Computed values

YAgS$_{2}$, (001)-oriented film, roughly 12 angstroms thick, using the ordered phase's crystallographic axes, outermost sulfur atoms replaced by tellurium by LDA => conduction band minimum below the vacuum level 4.2 eV
monoclinic Ga$_{2}$AlB$_{2}$As$_{5}$ [Cm], (010) face, 7.4 Å thick film by LDA => E$_{vac}$ − E$_{VBM}$ 5.4 eV
rhombohedral Sc$_{4}$IrCo$_{2}$ [R$\bar{3}$m], (0001) face, 14.2 Å thick film by HSE06 => work function 2.9 eV
HoNi₄Au [F4̄3m], point defect Fe(Ni), 25% Fe doping by r2SCAN => DOS within ~0.4 eV of E$_{F}$ 0.559 states/eV per atom, spin polarisation of the electronic states near the Fermi level -49.89 %, M$_{tot}$ per cell 7.777 Bohr magnetons, maximum local spin moment 3.774 Bohr magnetons
cubic Cs$_{2}$PoI$_{6}$ [Fm$\bar{3}$m], (111) face, 13.5 Å thick film by TM => conduction band minimum below the vacuum level 4.0 eV
orthorhombic SrLa$_{7}$ [Immm], (100) face, 5.5 Å thick film by PBEsol => work function 2.8 eV
rhombohedral Y$_{8}$Ge$_{3}$PS$_{4}$ [R$\bar{3}$m], neutral sulfur vacancy (V$_{S}$) (site 1 of 2), 32-atom supercell by TM => DOS within ~0.4 eV of E$_{F}$ 0.300 states/eV per atom
tetragonal Zr$_{2}$Cu$_{2}$Zn [P4/mbm], neutral zirconium vacancy (V$_{Zr}$), 30-atom supercell, elemental reference states by SevenNet-l3i5 (machine-learned potential) => energy of formation 2.3 eV
monoclinic Hf$_{3}$Zr$_{2}$S$_{8}$Te$_{2}$ [Cm] by optPBE-vdW => calculated energy band gap 0.0 eV
Al [I4/mmm], Be substituting for Al, 1 in 36 by LAK => DOS within ~0.4 eV of E$_{F}$ 0.320 states/eV per atom
BaSr2Ag6 [P6/mmm], neutral Sr vacancy, 27-atom cell, from the pure elements by PET-MAD-S 1.6 (machine-learned potential) => energy of formation 2.7 eV
monoclinic Y$_{3}$Fe$_{2}$Ge$_{7}$ [P2/m], germanium-site antimony (Sb$_{Ge}$) (site 4 of 4), 1 in every 14 substituted by PET-OMAD-S (machine-learned potential) => substitutional energy 0.5 eV